Computed values

OH-terminated a-SiO2, 4.1 OH/nm², etch step (*O)2SiF(OH) + HCl(g) → (*O)SiClF(OH) + *OH (HCl breaking the Si-O back bond), bonded neighbors of one Si in the initial state: F (1.59 Å), O (1.59 Å), O (1.61 Å), O (1.63 Å), lateral cell area 1.45 nm² by transition-state theory on r2SCAN+rVV10 (remark: this method missed its lab check on barriers; one patch of a glass that a learned potential made; one site of one small amorphous model; the reference surface relaxed to a lower form; the surface is metastable, as it has a lower form) => log10 of the rate of passing over the activation barrier in s⁻¹ per available site, gas reactant at 1 Torr, 25 °C -13.3, log10 of the rate of passing over the activation barrier in s⁻¹ per available site, gas reactant at 1 Torr, 250 °C -6.7, log10 of the rate of passing over the activation barrier in s⁻¹ per available site, gas reactant at 1 Torr, 600 °C -3.1, log10 of the rate coefficient in s⁻¹ for crossing the activation barrier from the adsorbed state, 25 °C -11.2, log10 of the rate coefficient in s⁻¹ for crossing the activation barrier from the adsorbed state, 250 °C -1.2, log10 of the rate coefficient in s⁻¹ for crossing the activation barrier from the adsorbed state, 600 °C 4.1
complex of one oxygen vacancy and 2 hydrogen atoms near the a-Al2O3/a-InGaZn4O7 interface, within non-crystalline Al2O3, 5.2 Å from interface no. 1 by HSE06 (remark: one site in one model) => integrated spin density in charge state +1 1 μ_B, Hirshfeld spin on the main spin-bearing atom, O, q = +1 0.54 μ_B
m-ZrO2, Tc_Zr, most stable geometry for each charge state by HSE06 (remark: the supercell may bias an open shell's anisotropy; not checked against measurements) => lowest eigenvalue of the elastic dipole tensor in charge state +1, with the Fermi level at the VBM (positive for lattice expansion) -11.0 eV, intermediate principal double-force moment of the defect (elastic dipole, positive = expansive), charge +1, Fermi level at the top of the valence band -8.5 eV, most positive principal value of the elastic dipole tensor for charge state +1, Fermi level pinned at the VBM (positive for an expansive defect) -5.3 eV
hydrogen interstitial near the heterointerface of an amorphous Al2O3 film on amorphous InGa3Zn2O8, depth of 1.3 Å in amorphous InGa3Zn2O8 from interface 2, 1 O neighbor(s) in charge state +1, 1 Ga and 1 In neighbor(s) in charge state -1 by HSE06 (remark: one site in one model; this method missed its lab check) => Fermi contact coupling of 1H at the atom carrying the most spin, charge state 0 1357.4 MHz
bond-breaking step that turns adsorbed SiHI into adsorbed SiH plus iodine adatom on Co/Si-terminated CoSi(100) by harmonic transition-state theory on r2SCAN+rVV10//rev-vdW-DF2 (remark: the same calculation in rev-vdW-DF2 missed its lab check on barriers; a bond is so stretched that an adsorbate may be little more than its pieces; the slab's lower magnetic state isn't used) => decadic logarithm of the forward rate coefficient in s⁻¹ at 200 °C 9.5, decadic logarithm of the forward rate coefficient in s⁻¹ at 300 °C 9.9, decadic logarithm of the forward rate coefficient in s⁻¹ at 400 °C 10.2
Hf(CF3)Cl2 + Cl⁻ channel of DEA to gaseous Hf(CF3)Cl3 by r2SCAN-D4//ωB97X-D3(BJ) (remark: not checked against measurements) => thermochemical threshold at 0 K 1.86 eV
RuO(C6H6)* → RuO* + C6H6* on Ru(10-15) by harmonic transition-state theory on r2SCAN+rVV10//rev-vdW-DF2 (remark: the same calculation in rev-vdW-DF2 missed its lab check on barriers; a bond is so stretched that an adsorbate may be little more than its pieces) => decadic logarithm of the forward rate coefficient in s⁻¹ at 200 °C 9.7, decadic logarithm of the forward rate coefficient in s⁻¹ at 300 °C 10.3, decadic logarithm of the forward rate coefficient in s⁻¹ at 400 °C 10.8
amorphous HfO2 with 6.7 F per nm², ligand transfer F* + SiBr4 → Br* + SiFBr3, which hands Br to a top Hf atom (originally bonded to 5 F and 1 O), 1.19 nm² cell by r2SCAN+rVV10 (remark: one patch of a glass that a learned potential made; the surface is metastable, as it has a lower form) => Br-Hf distance of the newly formed bond in the product 2.51 angstrom
transition state for diffusion of O into the Al-terminated γ-TiAl(110) surface, indices of the four-atom cell, 1.5 O atoms/nm², between its most stable site on the surface and that up to 2.15 Å deep by rev-vdW-DF2 => vibrational wavenumber of O in the frozen host (lower of two modes normal to the path) 376 cm^-1, O vib. freq. (fixed host, higher of 2 modes ⊥ to path) 629 cm^-1
thermal ALD cycle MoO2Cl2 / purge / CO / purge for Mo on Mo(110), doses: 10 Pa for 2 s then 100 Pa for 10 s, with 5 s purges by a mean-field microkinetic model on r2SCAN+rVV10//rev-vdW-DF2 (worse than guessing on published processes) (remark: this model missed its lab check; saturation is unsure, as dense layers rebuild the surface; no growth of Mo, with solid C favoured; that may be false, as this functional puts deposition too far uphill; not yet steady) => net Mo atom uptake per ALD cycle at 300 °C 0.0060 atoms/nm², net Mo atom uptake per ALD cycle at 400 °C 0.00 atoms/nm²
Si(001)/Si4O5N2 system, Si dangling bond (backed by three Si, a centre of the Pb family) near the interface, 0.9 Å into the Si from interface 1, total charge +1, reaction: Si-H + H on an anion → bare Si + H2 by r2SCAN (remark: one path at one site in one model; the H2 is bound to the site; the same calculation in HSE06 missed its lab check) => activation energy of the forward reaction 0.99 eV, barrier height for the reverse reaction 0.24 eV, reaction energy 0.75 eV
InGaZnO4 (amorphous, low density, 5.24 g/cm³), Ga atom (bonded to 4 O at 1.82 to 1.91 Å), quenched sample no. 2, free of defects by r2SCAN (remark: such values missed their lab check; a learned potential made the glass) => ⁷¹Ga quadrupolar coupling constant C_Q 16.1 MHz, quadrupolar asymmetry 0.12